DFT results

Task: estimate the r²SCAN result for an In atom (bonded to 5 O; 3.86 Å from the defect) at interstitial H (charge -1; as a hydroxyl; nearest metals In at 2.7 Å, In at 2.8 Å, In at 2.8 Å, In at 3.0 Å and In at 3.0 Å) in amorphous In-Ga-Zn-O (In:Ga:Zn = 10:1:1) (remark: not checked against measurements; a learned potential made the glass; metals trap two of the electrons, and in HSE06 such forms are almost never as stable as charge +1; includes a lasting rearrangement of the glass; without the cell's charged background, about 0.2 eV higher per unit of positive charge; with the core hole its sign may differ).
Answer: initial-state In 1s binding energy relative to the average for indium in the defect-free film 0.25 eV and initial-state ΔBE(In 1s) vs. the same atom without the defect -0.10 eV

Q: What does r²SCAN give for an In atom (bonded to 5 O; 3.86 Å from the defect) at an O vacancy holding two H (charge 0; as two H on metals; the missing O was bonded to 2 In and 1 Ga; nearest metals In at 1.8 Å, Ga at 2.0 Å, In at 2.9 Å, Zn at 3.1 Å and In at 3.3 Å) in amorphous In-Ga-Zn oxide (In:Ga:Zn = 3:1:1) (remark: not checked against measurements; a learned potential made the glass; includes a lasting rearrangement of the glass; with the core hole its sign may differ)?
A: The initial-state In 1s binding energy relative to the average for indium in the defect-free film is 0.14 eV and the initial-state ΔBE(In 1s) vs. the same atom without the defect is -0.02 eV.

Q: What does r²SCAN give for an In atom (bonded to 5 O; 3.29 Å from the defect) at interstitial H (charge -1; as H on metal; nearest metals Zn at 1.6 Å, Zn at 2.4 Å, In at 2.7 Å, In at 3.3 Å and In at 3.4 Å) in amorphous indium-zinc oxide (2:1 In:Zn) (remark: not checked against measurements; a learned potential made the glass; usually not the lowest form at this charge; without the cell's charged background, about 0.2 eV higher per unit of positive charge; with the core hole its sign may differ)?
A: The initial-state In 1s binding energy relative to the average for indium in the defect-free film is -0.01 eV and the initial-state ΔBE(In 1s) vs. the same atom without the defect is -0.10 eV.

Q: What does r²SCAN give for an In atom (bonded to 6 O and 1 H; to 6 O without the defect; 2.37 Å from the defect) at an O vacancy holding one H (charge -1; as H on metal; the missing O was bonded to 2 In and 1 Ga; nearest metals Ga at 1.7 Å, In at 1.8 Å, In at 2.2 Å, Ga at 3.1 Å and Ga at 3.4 Å) in amorphous In-Ga-Zn-O (In:Ga:Zn = 3:2:1) (remark: not checked against measurements; a learned potential made the glass; it may ionize in a larger cell; metals trap two of the electrons, and in HSE06 such forms are almost never as stable as charge +1; without the cell's charged background, about 0.2 eV higher per unit of positive charge; with the core hole its sign may differ)?
A: The initial-state In 1s binding energy relative to the average for indium in the defect-free film is -0.14 eV and the initial-state ΔBE(In 1s) vs. the same atom without the defect is -0.02 eV.

Task: estimate the r²SCAN result for an In atom (bonded to 5 O and 1 H; to 6 O without the defect; 2.18 Å from the defect) at an O vacancy holding one H (charge +1; as H on metal; the missing O was bonded to 3 In and 1 Ga; nearest metals In at 2.2 Å, In at 2.2 Å, In at 2.2 Å, Ga at 2.3 Å and Ga at 4.0 Å) in amorphous In-Ga oxide (In:Ga = 2:1) (remark: not checked against measurements; a learned potential made the glass; without the cell's charged background, about 0.2 eV higher per unit of positive charge; with the core hole its sign may differ).
Answer: initial-state In 1s binding energy relative to the average for indium in the defect-free film 0.06 eV and initial-state ΔBE(In 1s) vs. the same atom without the defect 0.35 eV

Task: estimate the r²SCAN result for an In atom (bonded to 5 O; 3.13 Å from the defect) at interstitial H (charge -1; as H on metal; nearest metals In at 1.8 Å, In at 2.0 Å, In at 2.9 Å, In at 3.1 Å and In at 3.1 Å) in amorphous In2O3 (remark: not checked against measurements; a learned potential made the glass; usually not the lowest form at this charge; includes a lasting rearrangement of the glass; without the cell's charged background, about 0.2 eV higher per unit of positive charge; with the core hole its sign may differ).
Answer: initial-state In 1s binding energy relative to the average for indium in the defect-free film 0.21 eV and initial-state ΔBE(In 1s) vs. the same atom without the defect -0.12 eV